Computed values

In substituting for Si at an extrinsic stacking fault (ESF) on (111) in carborundum [F-43m, No. 216] (charge -1) was studied in PBEsol on r²SCAN geometries (remark: not checked against measurements), where its dopant segregation energy at the site closest to the fault plane, taken from the side of the polar fault with the lower dopant energy, negative values meaning segregation is favored equals 0.088 eV and its dopant segregation energy at the most favorable site near the fault, taken from the side of the polar fault with the lower dopant energy, negative values meaning segregation is favored equals -0.027 eV.
An O atom (bonded to 2 Ga and 1 Zn at 1.83 to 1.98 Å) in amorphous In-Ga-Zn oxide (In:Ga:Zn = 1:3:2) (defect-free, quenched sample 5) was studied in LAK on r²SCAN geometries (remark: such values missed their lab check; a learned potential made the glass), where its C_Q(¹⁷O) equals 4.71 MHz.
Within r²SCAN+rVV10, the band of the symmetric N-H stretch of weakly hydrogen-bonded NH2 bonded to Si (2 modes per cell) at the reacting site after the step N-MoF5* + N2H4 → N-MoF4(NHNH2)* + HF (earlier: MoF6 binds at N-H and loses F as HF; one surface proton had also moved) on NH<sub>2</sub>/NH-terminated β-Si<sub>3</sub>N<sub>4</sub>(0001) (6.0 NH<sub>2</sub> nm⁻², 6.0 NH nm⁻²) (1.5 nm² cell) (remark: such values missed their lab check in r2SCAN+rVV10; the product may have lower forms; rough for a hydrogen-bonded group) is found to have a Morse-corrected vibrational frequency of 3342 cm^-1.
An N atom (bonded to 5 Ti at 2.06 to 2.10 Å; 3.0 Å from the defect's centre; 4.3 Å into the electrode from the electrode's outer plane) at an N vacancy (4.3 Å into the electrode from the electrode's outer plane) in a stack of sandwich of non-crystalline HfO<sub>2</sub> between TiN(001) slabs (oxygen content raised by 5.2 atoms per nm²) was studied in PBEsol ΔSCF on r²SCAN geometries (remark: atoms' shifts narrowly missed their lab check; one small model of the interface; the stack has a lower, rebuilt form; includes a wider rearrangement of the stack), where its N 1s chemical shift relative to the same atom in the absence of the defect equals -0.65 eV, its N 1s core-level shift in the initial-state approximation, with respect to the same atom in the absence of the defect equals -0.54 eV and its final-state contribution to the N 1s core-level shift relative to the same atom without the defect equals -0.11 eV.
Within DFT-r2SCAN, an O atom (bonded to 2 In and 2 Zn at 1.96 to 2.19 Å) in amorphous InGaZnO_x (In/Ga/Zn molar ratio 1/2/1) (defect-free, quenched sample 3) (remark: such values missed their lab check; a learned potential made the glass; the sign means little, as η is near 1) is found to have a C_Q(¹⁷O) of 1.44 MHz and an asymmetry parameter of the nuclear quadrupole interaction of 0.90.
a pseudomorphic Ru overlayer on fcc Co(111) (3 monolayers) was studied in r²SCAN+rVV10, where its vacuum level relative to the Fermi level equals 5.37 eV, its nearest-neighbor distance from the first layer to substrate Co equals 2.60 Å, its Bader atomic charge averaged over the first layer equals -0.07 e, its absolute Hirshfeld spin moment per atom of the top layer equals 0.06 μB and its surface-layer d-band centre with respect to the Fermi level equals -1.91 eV.
MoOCl<sub>4</sub>* dissociation to MoCl<sub>4</sub>* + O* on O/Mo(321) with an initial coverage of 10.8 O atoms/nm² (1.11 nm² cell) was studied in harmonic transition-state theory on rev-vdW-DF2 (remark: this method missed its lab check on clean surfaces' barriers; the layer rearranges into a higher form than its reference, and a lower one may exist; the barrier may be far too high, as the top wasn't joined to the reactant; no saddle, as the path falls straight to the products; may be too fast, as any rise to the separated fragments isn't counted), where its log10(s<sub>r</sub>) at 300 °C, with s<sub>r</sub> the reactive sticking coefficient without blocking by the layer equals 0.0.
SiCl<sub>3</sub>I* on Si-terminated NbSi<sub>2</sub>(10-12) was studied in rev-vdW-DF2 (remark: this method missed its lab check on binding energies), where its adsorption free energy in the harmonic approximation at 200 °C and 10 Pa equals 0.70 eV, its adsorption free energy in the harmonic approximation at 300 °C and 10 Pa equals 0.95 eV and its adsorption free energy in the harmonic approximation at 400 °C and 10 Pa equals 1.20 eV.
MoCl<sub>5</sub>/Si-terminated Mo<sub>3</sub>Si(110) with an I precoverage of 5.2 nm⁻² (1.35 nm² cell) was studied in RPBE//rev-vdW-DF2 (remark: the same calculation in rev-vdW-DF2 missed its lab check on clean surfaces; an adsorbed state may be short-lived), where its E<sub>ads</sub> (negative if bound) equals -0.02 eV.
Hf<sub>0.25</sub>Zr<sub>0.75</sub>O<sub>2</sub> with the monoclinic P21/c structure and 3.12% cationic substitution by Ge (stress-free, one quasi-random Zr24Hf7GeO64 cell) was studied in DFT-HSE06 (remark: not checked against measurements), where its shortest pseudocubic lattice parameter equals 5.135 Å, its length of the middle pseudocubic axis equals 5.167 Å and its length of the longest pseudocubic cell edge equals 5.333 Å.
C substituting for Au in an off-center position in AuAl [P2<sub>1</sub>/m, No. 11] (the 2e Au site whose nearest neighbor is Al at 2.61 Å, cell with β = 92°) was studied in RPBE + defect scattering theory (remark: not checked against measurements; a host atom left its site as it relaxed; may depend on the cell's size), where its direction-averaged residual resistivity per atomic percent in the dilute limit equals 27.6 μΩ cm per at.%.
Within LAK on r²SCAN geometries, an O atom (bonded to 1 In and 3 Zn; 3.29 Å from the defect) at interstitial H (charge +1; as a hydroxyl; nearest metals Zn at 2.2 Å, Zn at 2.3 Å, In at 2.4 Å, Zn at 2.8 Å and In at 2.9 Å) in amorphous In-Zn oxide (In:Zn = 1:1) (remark: such values missed their lab check; a learned potential made the glass) is found to have a C_Q(¹⁷O) of -2.11 MHz.